With WC, we obtain for Hf1 O4 V1 [P-4m2] a magnetization M of 0.17 μB/atom.
With revPBE, we obtain for HfTi3N4 [P4/mmm] (+1% biaxial strain in the (001) plane) a D(E) averaged from about 0.2 eV below to about 0.2 eV above EF of 0.428 states/eV per atom.